First-principles data

α-cristobalite SiO2(101) with single silanols (one OH per surface Si) at 4.9 per nm², reaction OH* + EtSH → SEt* + H2O (surface group's replacement), 1.63 nm² cell / transition-state theory on r2SCAN+rVV10 (remark: not checked against measurements) / common logarithm of the rate constant in s⁻¹ for the adsorbed reactant to cross the barrier at 300 °C -1.5 / common logarithm of the rate constant in s⁻¹ for the adsorbed reactant to cross the barrier at 400 °C 0.5
bare InP(110), reaction Al (adatom) + In (top layer) → Al (top layer) + In (adatom) (an adatom's exchange into the top layer), 1.47 nm² cell / transition-state theory on r2SCAN+rVV10 (remark: not checked against measurements) / log10(k/s⁻¹) at 400 °C 6.9 / log10(k/s⁻¹) at 550 °C 8.0 / log10(k/s⁻¹) at 700 °C 8.7
4H-SiC(0001) with single-bilayer steps and hydrogen passivation everywhere but the reaction site, reaction F* + H* → HF(g) (recombinative desorption) at an atom of a step's edge and a top atom bonded to it (C-F and Si-H), 2.62 nm² cell / transition-state theory on rev-vdW-DF2//r2SCAN+rVV10 (remark: r2SCAN+rVV10 missed its lab check on barriers) / log10(k/s⁻¹) at 1100 °C 3.3 / log10(k/s⁻¹) at 1350 °C 5.0 / log10(k/s⁻¹) at 1600 °C 6.2
otherwise clean Ge(001)-2×1, strained by +1.5% in its plane, reaction SiH2* → SiH* + H* (decomposition of an adsorbed fragment; the group's H moves to a surface Ge atom that is bonded to its site) bridging neighbouring atoms of two dimers in one row (Ge and Ge), 2.64 nm² cell / transition-state theory on r2SCAN+rVV10 (remark: this method missed its lab check on barriers; a state with two lone dangling bonds may have a lower, spin-polarized form) / log10(k/s⁻¹) at 300 °C 4.7 / log10(k/s⁻¹) at 400 °C 6.0 / log10(k/s⁻¹) at 500 °C 6.9
bare monoclinic HfO2(-111), ligand transfer O* + BF3 → O-BF2* + F*, which hands F to a top Hf atom (originally bonded to 6 O), 1.31 nm² cell / transition-state theory on ωB97M-V//r2SCAN+rVV10 (remark: not checked against measurements; a higher saddle may lie on the way; the saddle covers only a later part of the step) / lg(k/s⁻¹) at 150 °C, reactant already adsorbed 8.1 / lg(k/s⁻¹) at 250 °C, reactant already adsorbed 9.1 / lg(k/s⁻¹) at 350 °C, reactant already adsorbed 9.8
otherwise pristine Si(001)-2×1 surface except for one P atom located just underneath the site, reaction SiH2Cl* → SiH2* + Cl* (decomposition of an adsorbed fragment; the group's Cl moves to a surface Si atom that is three or more bonds from its site, and its Si atom bonds to a surface Si atom that is two bonds from its site) at the two atoms of one dimer (Si-SiH2Cl and Si-Cl), 2.36 nm² cell / transition-state theory on r2SCAN+rVV10 (remark: this method missed its lab check on barriers; a state with two lone dangling bonds may have a lower, spin-polarized form) / log10(k/s⁻¹) at 400 °C 8.7 / log10(k/s⁻¹) at 600 °C 9.5 / log10(k/s⁻¹) at 800 °C 10.0 / log10(k/s⁻¹) at 1000 °C 10.3
otherwise H-covered Si(001)-2×1, reaction SiH3CH3(g) → SiH3* + CH3* (dissociative adsorption) at neighbouring atoms of two dimers in one row (bare Ge and bare Ge), 2.36 nm² cell / transition-state theory on rev-vdW-DF2//r2SCAN+rVV10 (remark: r2SCAN+rVV10 missed its lab check on barriers) / common logarithm of the rate constant in s⁻¹ for the adsorbed reactant to cross the barrier at 800 °C 6.3 / common logarithm of the rate constant in s⁻¹ for the adsorbed reactant to cross the barrier at 1000 °C 7.2
clean Ge(001)-(2×1), reaction P (second layer) + Ge (top layer) → P (top layer) + Ge (second layer) (direct exchange between the top two layers; the two bonded atoms swap places directly, with no adatom or vacancy to help), 2.56 nm² cell / transition-state theory on HSE06-D3(BJ)//r2SCAN+rVV10 (remark: not checked against measurements; its electronic state is in doubt) / log10 k_int (k_int in s⁻¹, from an intermediate) at 300 °C -1.9 / log10 k_int (k_int in s⁻¹, from an intermediate) at 400 °C 0.4 / log10 k_int (k_int in s⁻¹, from an intermediate) at 500 °C 2.1
β-Si3N4(0001) surface with 6.0 NH2/nm² and 6.0 NH/nm², reaction N-H* + SiH2Cl2 → N-SiHCl2* + H2 (first ligand exchange), 1.50 nm² cell / transition-state theory on rev-vdW-DF2//r2SCAN+rVV10 (remark: r2SCAN+rVV10 missed its lab check on barriers; other bonds change too) / lg(k/s⁻¹) for passage over the barrier from the adsorbed state at 300 °C 2.7 / lg(k/s⁻¹) for passage over the barrier from the adsorbed state at 400 °C 4.1
AlN(10-10) with Al-OH and N-H surface groups, one on each top Al and N atom, reaction O-H* + HfCl4 → O-HfCl3* + HCl (first ligand exchange), 0.93 nm² cell / transition-state theory on HSE06-D3(BJ)//r2SCAN+rVV10 (remark: r2SCAN+rVV10 missed its lab check on barriers; a lower path may exist) / common logarithm of the rate constant in s⁻¹ for the adsorbed reactant to cross the barrier at 100 °C -3.7 / common logarithm of the rate constant in s⁻¹ for the adsorbed reactant to cross the barrier at 200 °C -0.3 / common logarithm of the rate constant in s⁻¹ for the adsorbed reactant to cross the barrier at 300 °C 2.0 / common logarithm of the rate constant in s⁻¹ for the adsorbed reactant to cross the barrier at 400 °C 3.6
Si(001)-(2×1):H surface, apart from the reacting sites, reaction SiH2CH3* + H* → SiH2* + CH4(g) (elimination from an adsorbed fragment; the group's CH3 leaves with the other site's H) at the two atoms of one dimer (Si-SiH2CH3 and Si-H), 2.36 nm² cell / transition-state theory on rev-vdW-DF2//r2SCAN+rVV10 (remark: not checked against measurements; may be too high, as the path was followed without spin) / log10(k/s⁻¹) at 400 °C -7.1 / log10(k/s⁻¹) at 600 °C -2.5 / log10(k/s⁻¹) at 800 °C 0.3 / log10(k/s⁻¹) at 1000 °C 2.3
otherwise clean GaN(10-10), reaction CH3* + H* → CH2* + H2(g) (elimination from an adsorbed fragment; the group's H leaves with the other site's H) at two bonded surface atoms (Ga-CH3 and N-H), 1.32 nm² cell / transition-state theory on rev-vdW-DF2//r2SCAN+rVV10 (remark: not checked against measurements) / log10(k/s⁻¹) at 700 °C -7.6 / log10(k/s⁻¹) at 900 °C -4.0 / log10(k/s⁻¹) at 1100 °C -1.4